r2SCAN + spin-orbit coupling gives hole-type charge carriers in Ca3Te2S (space group P-3m1) an absolute Seebeck coefficient S(T = 900 K) at doping level N = 1e+18 cm⁻³ of 556 uV/K, an absolute Seebeck coefficient S(T = 900 K) at doping level N = 1e+19 cm⁻³ of 360 uV/K, an absolute Seebeck coefficient S(T = 900 K) at doping level N = 1e+20 cm⁻³ of 181 uV/K and an absolute Seebeck coefficient S(T = 900 K) at doping level N = 1e+21 cm⁻³ of 72 uV/K.
HSE06 hybrid DFT predicts that HfP2O6F2 (space group P-3m1) has an optical dielectric constant of 2.55, an optical refractive index of 1.60, a birefringence Δn of 0.113, a normal-incidence reflectivity from ε∞ of 0.053 and an electronic part of the polarisability (αel) of 11.9 Å³ per formula unit.